First-principles data

Crystal; Symmetry; System; Method; Volume [Å³ per atom]
Au₄PtBa; Cmmm; at 4 gigapascals; hybrid DFT (HSE06); 20.8